Computed values

1. superlattice of alternating rutile TiO2 and GeO2 layers in the (001) orientation, 3:3 cation layers per repeat, no external stress: HSE06 on r2SCAN+rVV10 geometries (remark: not checked against measurements) formation energy from 0.5 rutile TiO2 and 0.5 rutile GeO2 97.2 meV per formula unit